DFT results

Compound; Symmetry; Case; Method; Remark; Result
trigonal Mg3Hg3S4Se2; P3m1; -; PBEsol; -; "modulus of rigidity (Hill average) 15.33 GPa; E_VRH 42.06 GPa; stiffness matrix element C11 77.83 GPa; stiffness matrix element C12 47.75 GPa; stiffness matrix element C13 39.81 GPa"
tetragonal LiBa2CuO4; P4/mmm; -; N12; -; "modulus of rigidity (Hill average) 37.35 GPa; E_VRH 98.35 GPa; stiffness matrix element C11 183.8 GPa; stiffness matrix element C12 34.76 GPa; stiffness matrix element C13 49.24 GPa"
rhombohedral YCuAl4Ge2; R-3m; -; MACE-MPA-0 (machine-learned potential); -; "modulus of rigidity (Hill average) 38.68 GPa; E_VRH 100.0 GPa; stiffness matrix element C11 137.5 GPa; stiffness matrix element C12 48.99 GPa; stiffness matrix element C13 57.24 GPa; stiffness matrix element C33 122.8 GPa"
rhombohedral FrK2Ag3Sb2; R-3m; -; PBEsol; -; "modulus of rigidity (Hill average) 12.13 GPa; E_VRH 30.59 GPa; stiffness matrix element C11 36.35 GPa; stiffness matrix element C12 13.30 GPa; stiffness matrix element C13 14.94 GPa"
monoclinic Cu2SnTe3; Cm; Cm ordering; PET-OMat-S (machine-learned potential); -; "modulus of rigidity (Hill average) 12.48 GPa; E_VRH 34.24 GPa; max. Γ phonon freq. (computed cell) 180.3 1/cm; relative energy vs. Imm2 ordering 33.99 meV per atom; polycrystalline Poisson's ratio ν (Hill average) 0.372; longitudinal sound speed in the polycrystalline material 3.221 km/s"
tetragonal MnPt3Ni4; P4/mmm; -; PBEsol; not the ground state; "modulus of rigidity (Hill average) 85.87 GPa; E_VRH 227.3 GPa; stiffness matrix element C11 370.9 GPa; stiffness matrix element C12 128.9 GPa; stiffness matrix element C13 181.3 GPa; stiffness matrix element C33 233.7 GPa"
monoclinic NbPt; P2/m; -; MACE-MPA-0 (machine-learned potential); -; "modulus of rigidity (Hill average) 90.12 GPa; E_VRH 239.0 GPa; polycrystalline Poisson's ratio ν (Hill average) 0.326; longitudinal sound speed in the polycrystalline material 4.912 km/s; S-wave velocity of the polycrystalline material 2.495 km/s; Debye temperature from elastic wave velocities 326.9 K"
CaVMnP2; I-4m2; -; PET-OMat-S (machine-learned potential); -; "modulus of rigidity (Hill average) 29.34 GPa; E_VRH 74.56 GPa; stiffness matrix element C11 95.87 GPa; stiffness matrix element C12 45.03 GPa; stiffness matrix element C13 45.21 GPa; stiffness matrix element C33 52.90 GPa"